First-principles data

Within r2SCAN meta-GGA, orthorhombic KSbClF$_{3}$ (Pbca) is found to have a per-atom electron population of the occupied K(3p) states of 6.0, a DOS-weighted average of E − E$_{VBM}$ over occupied K 3p states of -11.17 eV, a per-atom electron population of the occupied Sb(5s) states of 1.7, a DOS-weighted average of E − E$_{VBM}$ over occupied Sb 5s states of -5.56 eV, a per-atom electron population of the occupied Sb(5p) states of 1.3 and a DOS-weighted average of E − E$_{VBM}$ over occupied Sb 5p states of -3.56 eV.
Within r2SCAN meta-GGA, orthorhombic strontium thallium silicide (Sr$_{2}$TlSi$_{2}$) (Cmmm) is found to have a per-atom electron population of the occupied Tl(6s) states of 1.7, an E$_{F}$-referenced center of mass of the occupied Tl 6s partial DOS of -6.34 eV, a per-atom electron population of the occupied Tl(6p) states of 2.3, an E$_{F}$-referenced center of mass of the occupied Tl 6p partial DOS of -1.41 eV, a per-atom electron population of the occupied Si(3p) states of 3.3 and an E$_{F}$-referenced center of mass of the occupied Si 3p partial DOS of -2.68 eV.
Within r2SCAN+rVV10, triclinic C$_{16}$H$_{13}$BF$_{2}$O$_{3}$ (P$\bar{1}$) is found to have a per-atom electron population of the occupied O(2p) states of 4.4, a DOS-weighted average of E − E$_{VBM}$ over occupied O 2p states of -4.98 eV, a per-atom electron population of the occupied F(2p) states of 5.5 and a DOS-weighted average of E − E$_{VBM}$ over occupied F 2p states of -4.90 eV.
Within r2SCAN+rVV10, K2Pu2HfTe6 (C2/m) is found to have a per-atom electron population of the occupied Te(5s) states of 1.7, a DOS-weighted average of E − E$_{VBM}$ over occupied Te 5s states of -10.59 eV, a per-atom electron population of the occupied Te(5p) states of 4.6 and a DOS-weighted average of E − E$_{VBM}$ over occupied Te 5p states of -2.16 eV.
ZrIrBi (F-43m) was studied in r2SCAN meta-GGA, where its per-atom electron population of the occupied Zr(4d) states equals 3.0, its DOS-weighted average of E − E$_{VBM}$ over occupied Zr 4d states equals -2.10 eV, its per-atom electron population of the occupied Ir(5d) states equals 8.1, its DOS-weighted average of E − E$_{VBM}$ over occupied Ir 5d states equals -2.64 eV, its per-atom electron population of the occupied Bi(6s) states equals 1.6 and its DOS-weighted average of E − E$_{VBM}$ over occupied Bi 6s states equals -11.52 eV.
Within r2SCAN+U, triclinic cesium indium plutonium bromide (CsIn$_{2}$PuBr$_{6}$) (P1) is found to have a per-atom electron population of the occupied Cs(5p) states of 6.0, a DOS-weighted average of E − E$_{VBM}$ over occupied Cs 5p states of -7.97 eV, a per-atom electron population of the occupied In(5s) states of 1.9, a DOS-weighted average of E − E$_{VBM}$ over occupied In 5s states of -2.42 eV, a per-atom electron population of the occupied In(5p) states of 0.8 and a per-atom electron population of the occupied Pu(6d) states of 1.8.
Within r2SCAN meta-GGA, BaLaPt2Zn2 (P-3m1) is found to have a per-atom electron population of the occupied Pt(5d) states of 9.3, an E$_{F}$-referenced center of mass of the occupied Pt 5d partial DOS of -3.13 eV, a per-atom electron population of the occupied Zn(3d) states of 10 and an E$_{F}$-referenced center of mass of the occupied Zn 3d partial DOS of -7.46 eV.
tetragonal intermetallic Cu$_{7}$Ag (P4/mmm) was studied in r2SCAN meta-GGA, where its per-atom electron population of the occupied Cu(3d) states equals 9.8, its E$_{F}$-referenced center of mass of the occupied Cu 3d partial DOS equals -2.94 eV, its per-atom electron population of the occupied Ag(4d) states equals 9.8 and its E$_{F}$-referenced center of mass of the occupied Ag 4d partial DOS equals -5.29 eV.
Zr6Sn2Si (P-62m) was studied in r2SCAN meta-GGA, where its per-atom electron population of the occupied Zr(4d) states equals 3.1, its E$_{F}$-referenced center of mass of the occupied Zr 4d partial DOS equals -1.46 eV, its per-atom electron population of the occupied Sn(5s) states equals 1.3, its E$_{F}$-referenced center of mass of the occupied Sn 5s partial DOS equals -7.76 eV, its per-atom electron population of the occupied Sn(5p) states equals 3.1 and its E$_{F}$-referenced center of mass of the occupied Sn 5p partial DOS equals -2.50 eV.
Within r2SCAN meta-GGA, tetragonal intermetallic VNiGa (I4mm) is found to have a per-atom electron population of the occupied V(3d) states of 4.0, an E$_{F}$-referenced center of mass of the occupied V 3d partial DOS of -1.77 eV, a per-atom electron population of the occupied Ni(3d) states of 8.9, an E$_{F}$-referenced center of mass of the occupied Ni 3d partial DOS of -2.26 eV, a per-atom electron population of the occupied Ga(4s) states of 1.1 and an E$_{F}$-referenced center of mass of the occupied Ga 4s partial DOS of -7.55 eV.
Within r2SCAN meta-GGA, Ca2Sn3O8 (C2/m) is found to have a per-atom electron population of the occupied Sn(5s) states of 0.7, a DOS-weighted average of E − E$_{VBM}$ over occupied Sn 5s states of -5.72 eV, a per-atom electron population of the occupied Sn(5p) states of 0.9, a DOS-weighted average of E − E$_{VBM}$ over occupied Sn 5p states of -3.17 eV, a per-atom electron population of the occupied O(2p) states of 5.1 and a DOS-weighted average of E − E$_{VBM}$ over occupied O 2p states of -1.67 eV.
Within r2SCAN meta-GGA, Ag2CdTiS4 (I-42m) is found to have a per-atom electron population of the occupied Ag(4d) states of 9.8, a DOS-weighted average of E − E$_{VBM}$ over occupied Ag 4d states of -3.11 eV, a per-atom electron population of the occupied Cd(4d) states of 10, a DOS-weighted average of E − E$_{VBM}$ over occupied Cd 4d states of -8.29 eV, a per-atom electron population of the occupied Ti(3d) states of 2.6 and a DOS-weighted average of E − E$_{VBM}$ over occupied Ti 3d states of -2.55 eV.
Within r2SCAN meta-GGA, orthorhombic intermetallic YbNiIn$_{4}$ (Cmcm) is found to have a per-atom electron population of the occupied Yb(5d) states of 1.9, an E$_{F}$-referenced center of mass of the occupied Yb 5d partial DOS of -3.19 eV, a per-atom electron population of the occupied Yb(4f) states of 13.8, an E$_{F}$-referenced center of mass of the occupied Yb 4f partial DOS of -0.35 eV, a per-atom electron population of the occupied Ni(3d) states of 8.9 and an E$_{F}$-referenced center of mass of the occupied Ni 3d partial DOS of -1.79 eV.
Within r2SCAN meta-GGA, orthorhombic intermetallic WNi$_{5}$Ir$_{6}$ (Immm) is found to have a per-atom electron population of the occupied W(5d) states of 4.9, an E$_{F}$-referenced center of mass of the occupied W 5d partial DOS of -4.02 eV, a per-atom electron population of the occupied Ni(3d) states of 8.7, an E$_{F}$-referenced center of mass of the occupied Ni 3d partial DOS of -2.20 eV, a per-atom electron population of the occupied Ir(5d) states of 7.9 and an E$_{F}$-referenced center of mass of the occupied Ir 5d partial DOS of -3.60 eV.
Within r2SCAN meta-GGA, orthorhombic intermetallic V$_{12}$CrAl$_{3}$ (Pmmm) is found to have a per-atom electron population of the occupied V(3d) states of 4.0, an E$_{F}$-referenced center of mass of the occupied V 3d partial DOS of -1.42 eV, a per-atom electron population of the occupied Cr(3d) states of 5.1, an E$_{F}$-referenced center of mass of the occupied Cr 3d partial DOS of -1.79 eV, a per-atom electron population of the occupied Al(3p) states of 2.6 and an E$_{F}$-referenced center of mass of the occupied Al 3p partial DOS of -2.62 eV.
YMg2Ir (Cmcm) was studied in r2SCAN meta-GGA, where its per-atom electron population of the occupied Y(4d) states equals 2.3, its E$_{F}$-referenced center of mass of the occupied Y 4d partial DOS equals -2.20 eV, its per-atom electron population of the occupied Ir(5d) states equals 8.5 and its E$_{F}$-referenced center of mass of the occupied Ir 5d partial DOS equals -2.46 eV.
Within r2SCAN meta-GGA, hexagonal palladium zirconium antimonide (Pd$_{2}$ZrSb) (P6$_{3}$/mmc) is found to have a per-atom electron population of the occupied Pd(4d) states of 9.3, an E$_{F}$-referenced center of mass of the occupied Pd 4d partial DOS of -3.65 eV, a per-atom electron population of the occupied Zr(4d) states of 2.9, an E$_{F}$-referenced center of mass of the occupied Zr 4d partial DOS of -2.39 eV, a per-atom electron population of the occupied Sb(5s) states of 1.5 and an E$_{F}$-referenced center of mass of the occupied Sb 5s partial DOS of -10.38 eV.
Within r2SCAN+U, K2Co(SO4)2·6H2O (P21/c) is found to have a per-atom electron population of the occupied S(3p) states of 1.2, a DOS-weighted average of E − E$_{VBM}$ over occupied S 3p states of -6.37 eV, a per-atom electron population of the occupied O(2p) states of 5.0 and a DOS-weighted average of E − E$_{VBM}$ over occupied O 2p states of -3.75 eV.
Within r2SCAN meta-GGA, Ti6BiSb (Amm2) is found to have a per-atom electron population of the occupied Ti(3d) states of 3.0, an E$_{F}$-referenced center of mass of the occupied Ti 3d partial DOS of -1.32 eV, a per-atom electron population of the occupied Bi(6s) states of 1.6, an E$_{F}$-referenced center of mass of the occupied Bi 6s partial DOS of -12.32 eV, a per-atom electron population of the occupied Bi(6p) states of 3.8 and an E$_{F}$-referenced center of mass of the occupied Bi 6p partial DOS of -4.09 eV.
Within r2SCAN meta-GGA, YTaCo2Sb2 (Pmn21) is found to have a per-atom electron population of the occupied Sb(5s) states of 1.5, a DOS-weighted average of E − E$_{VBM}$ over occupied Sb 5s states of -9.97 eV, a per-atom electron population of the occupied Sb(5p) states of 3.6 and a DOS-weighted average of E − E$_{VBM}$ over occupied Sb 5p states of -3.41 eV.
Within r2SCAN+rVV10, AgSeO3 (P2_1/m) is found to have a per-atom electron population of the occupied Ag(4d) states of 9.7, an E$_{F}$-referenced center of mass of the occupied Ag 4d partial DOS of -2.40 eV, a per-atom electron population of the occupied Se(4p) states of 1.9, an E$_{F}$-referenced center of mass of the occupied Se 4p partial DOS of -5.93 eV, a per-atom electron population of the occupied O(2p) states of 4.8 and an E$_{F}$-referenced center of mass of the occupied O 2p partial DOS of -3.84 eV.
hexagonal niobium gold tin boride (Nb$_{4}$AuSnB$_{2}$) (P$\bar{6}$m2) was studied in r2SCAN meta-GGA, where its per-atom electron population of the occupied Nb(4d) states equals 4.1, its E$_{F}$-referenced center of mass of the occupied Nb 4d partial DOS equals -2.71 eV, its per-atom electron population of the occupied Au(5d) states equals 9.5, its E$_{F}$-referenced center of mass of the occupied Au 5d partial DOS equals -4.85 eV, its per-atom electron population of the occupied Sn(5s) states equals 1.3 and its E$_{F}$-referenced center of mass of the occupied Sn 5s partial DOS equals -7.93 eV.
Within r2SCAN+U, monoclinic potassium nickel molybdenum oxide (K$_{2}$Ni$_{2}$Mo$_{3}$O$_{12}$) (P2$_{1}$/c) is found to have a per-atom electron population of the occupied K(3p) states of 6.0, a DOS-weighted average of E − E$_{VBM}$ over occupied K 3p states of -11.28 eV, a per-atom electron population of the occupied Ni(3d) states of 8.2, a DOS-weighted average of E − E$_{VBM}$ over occupied Ni 3d states of -2.30 eV, a per-atom electron population of the occupied Mo(4d) states of 3.4 and a DOS-weighted average of E − E$_{VBM}$ over occupied Mo 4d states of -3.97 eV.
hexagonal CoCaOS (P6$_{3}$mc) was studied in r2SCAN meta-GGA, where its per-atom electron population of the occupied Co(3d) states equals 7.4, its DOS-weighted average of E − E$_{VBM}$ over occupied Co 3d states equals -2.36 eV, its per-atom electron population of the occupied O(2p) states equals 5.3, its DOS-weighted average of E − E$_{VBM}$ over occupied O 2p states equals -3.18 eV, its per-atom electron population of the occupied S(3p) states equals 5.1 and its DOS-weighted average of E − E$_{VBM}$ over occupied S 3p states equals -3.54 eV.
Within r2SCAN+U, Tl3UI7 (P1) is found to have a per-atom electron population of the occupied I(5p) states of 5.2 and a DOS-weighted average of E − E$_{VBM}$ over occupied I 5p states of -1.35 eV.
Within r2SCAN meta-GGA, triclinic Ag$_{4}$GeO$_{4}$ (P$\bar{1}$) is found to have a per-atom electron population of the occupied O(2p) states of 5.1 and a DOS-weighted average of E − E$_{VBM}$ over occupied O 2p states of -3.69 eV.
monoclinic zirconium titanium nickel antimonide (Zr$_{2}$TiNi$_{4}$Sb$_{4}$) (Pm) was studied in r2SCAN meta-GGA, where its per-atom electron population of the occupied Sb(5s) states equals 1.6, its E$_{F}$-referenced center of mass of the occupied Sb 5s partial DOS equals -10.24 eV, its per-atom electron population of the occupied Sb(5p) states equals 3.7 and its E$_{F}$-referenced center of mass of the occupied Sb 5p partial DOS equals -3.80 eV.
Within r2SCAN meta-GGA, rhombohedral nickel copper silicide (Ni$_{3}$CuSi$_{6}$) (R$\bar{3}$m) is found to have a per-atom electron population of the occupied Ni(3d) states of 8.9, an E$_{F}$-referenced center of mass of the occupied Ni 3d partial DOS of -3.62 eV, a per-atom electron population of the occupied Cu(3d) states of 9.7, an E$_{F}$-referenced center of mass of the occupied Cu 3d partial DOS of -3.61 eV, a per-atom electron population of the occupied Si(3p) states of 2.9 and an E$_{F}$-referenced center of mass of the occupied Si 3p partial DOS of -4.80 eV.
Cd(N2H5)2(SO4)2 (P-1) was studied in r2SCAN+rVV10, where its per-atom electron population of the occupied Cd(4d) states equals 10, its DOS-weighted average of E − E$_{VBM}$ over occupied Cd 4d states equals -6.03 eV, its per-atom electron population of the occupied N(2p) states equals 3.8, its DOS-weighted average of E − E$_{VBM}$ over occupied N 2p states equals -6.39 eV, its per-atom electron population of the occupied H(1s) states equals 0.4 and its DOS-weighted average of E − E$_{VBM}$ over occupied H 1s states equals -7.15 eV.
Within r2SCAN meta-GGA, Ti2Ge (P63/mmc) is found to have a per-atom electron population of the occupied Ti(3d) states of 3.0, an E$_{F}$-referenced center of mass of the occupied Ti 3d partial DOS of -1.59 eV, a per-atom electron population of the occupied Ge(4s) states of 1.4, an E$_{F}$-referenced center of mass of the occupied Ge 4s partial DOS of -9.42 eV, a per-atom electron population of the occupied Ge(4p) states of 3.2 and an E$_{F}$-referenced center of mass of the occupied Ge 4p partial DOS of -3.39 eV.
Within r2SCAN meta-GGA, orthorhombic intermetallic MnNiRhPt (Pmmm) is found to have a per-atom electron population of the occupied Mn(3d) states of 5.5, an E$_{F}$-referenced center of mass of the occupied Mn 3d partial DOS of -2.87 eV, a per-atom electron population of the occupied Ni(3d) states of 8.7, an E$_{F}$-referenced center of mass of the occupied Ni 3d partial DOS of -1.88 eV, a per-atom electron population of the occupied Rh(4d) states of 8.4 and an E$_{F}$-referenced center of mass of the occupied Rh 4d partial DOS of -2.59 eV.
Within r2SCAN+rVV10, monoclinic K$_{6}$SBr$_{2}$Cl$_{2}$ (C2/m) is found to have a per-atom electron population of the occupied Cl(3p) states of 5.8 and a DOS-weighted average of E − E$_{VBM}$ over occupied Cl 3p states of -3.12 eV.